Simulation summary

At the r²SCAN level, H_i in a-InGaZnO$_{4}$ (mean over samples, Fermi level at the conduction band minimum, against ½H2) (remark: a learned potential made the glass; not checked against measurements) shows a formation energy of the most favorable site in the +1 charge state of -1.22 eV and a formation energy at the most stable site in charge state -1 (hydride only at charge -1) of 0.78 eV.